DFT results

LaCe2Sn3Bi6 in C2/m by PBEsol+SOC (remark: doubtful: it includes the strain energy of another functional's geometry) -> energy of mixing from LaSnBi2 and CeSnBi2 in the P4/mmm structure -1.519 meV/atom